Computed values

With DFT (LDA), we obtain for polar orthorhombic (Pca21) HfO2 with Pb on 9.38% of the cation sites and compensating vacancies on 4.69% of the O sites (stress-free, one quasi-random Hf29Pb3O61 cell, single domain, axis 1 the long one and 3 along the polarization as counted from fluorite) (remark: not checked against measurements) a piezoelectric modulus d33 of -2.7 pm/V, a piezoelectric modulus d31 of -2.1 pm/V, a piezoelectric modulus d32 of -4.7 pm/V, a piezoelectric modulus d15 of -2.5 pm/V, a piezoelectric modulus d24 of 7.4 pm/V and an effective d33,f of a film clamped by its substrate, along c of -4.76 pm/V. With r2SCAN+rVV10, we obtain for wurtzite GaN containing 33.3 at.% indium relative to total cations (stress-free, Ga32In16N48 SQS supercell, one configuration, monodomain) (remark: this method missed its lab check) a piezoelectric modulus d33 of 4.3 pm/V, a piezoelectric modulus d31 of -2.2 pm/V, a piezoelectric modulus d15 of -4.8 pm/V and an effective d33,f of a film clamped by its substrate, along c of 2.99 pm/V. Calculations on wurtzite Zn0.67Mg0.33O doped with Sc (4.17% of cation sites), charge-compensated by cation vacancies (2.08% of cation sites) (stress-free, Zn29Mg16Sc2O48 SQS supercell, one configuration, monodomain) with r2SCAN+rVV10 (remark: this method missed its lab check; functionals disagree widely) yield a piezoelectric modulus d33 of 25.5 pm/V and an effective d33,f of a film clamped by its substrate, along c of 12.15 pm/V. With DFT-HSE06, we obtain for polar orthorhombic (Pca21) ZrO2 with Al on 6.25% of the cation sites, Sc on 6.25% of the cation sites and compensating vacancies on 3.12% of the O sites (stress-free, one quasi-random Zr28Al2Sc2O62 cell, single domain, axis 1 the long one and 3 along the polarization as counted from fluorite) (remark: not checked against measurements; the polar phase is strongly distorted; a more distorted form of the stress-free polar phase is lower) a piezoelectric modulus d33 of -4.1 pm/V, a piezoelectric modulus d31 of -2.3 pm/V, a piezoelectric modulus d32 of -1.6 pm/V, a piezoelectric modulus d15 of -1.4 pm/V, a piezoelectric modulus d24 of 11.2 pm/V and an effective d33,f of a film clamped by its substrate, along c of -5.11 pm/V. With r2SCAN+rVV10, we obtain for polar Pca2₁ ZrO2 with cation-site fractions of 3.12% Y and 3.12% V (at zero stress, single quasirandom Zr30YVO64 supercell without domain walls, tensor axes: 1 long axis, 3 along P (P = 0 in fluorite)) (remark: not checked against measurements) a piezoelectric modulus d33 of -2.6 pm/V, a piezoelectric modulus d31 of -4.8 pm/V, a piezoelectric modulus d32 of -3.3 pm/V, a piezoelectric modulus d15 of -5.1 pm/V, a piezoelectric modulus d24 of 9.3 pm/V and an effective d33,f of a film clamped by its substrate, along c of -4.96 pm/V. Calculations on wurtzite Zn0.67Mg0.33O doped with Ce (4.17% of cation sites), charge-compensated by cation vacancies (4.17% of cation sites) (stress-free, Zn28Mg16Ce2O48 SQS supercell, one configuration, monodomain) with r2SCAN+rVV10 (remark: this method missed its lab check) yield a piezoelectric modulus d33 of 24.5 pm/V, a piezoelectric modulus d31 of -9.8 pm/V, a piezoelectric modulus d15 of -9.4 pm/V and an effective d33,f of a film clamped by its substrate, along c of 10.65 pm/V. With r2SCAN+rVV10, we obtain for wurtzite-structure GaN containing 33.3 at.% zinc and 16.7 at.% niobium relative to total cations (stress-free, Ga24Zn16Nb8N48 SQS supercell, one configuration, monodomain) (remark: this method missed its lab check) a piezoelectric modulus d33 of 8.5 pm/V, a piezoelectric modulus d31 of -3.2 pm/V, a piezoelectric modulus d15 of -2.6 pm/V and an effective d33,f of a film clamped by its substrate, along c of 5.82 pm/V. With DFT-r2SCAN, we obtain for wurtzite-structure GaN containing 16.7 at.% calcium and 16.7 at.% hafnium relative to total cations (stress-free, Ga32Ca8Hf8N48 SQS supercell, one configuration, monodomain) (remark: the same calculation in r2SCAN+rVV10 missed its lab check) a piezoelectric modulus d33 of 10.3 pm/V, a piezoelectric modulus d31 of -4.6 pm/V, a piezoelectric modulus d15 of -4.1 pm/V and an effective d33,f of a film clamped by its substrate, along c of 5.85 pm/V.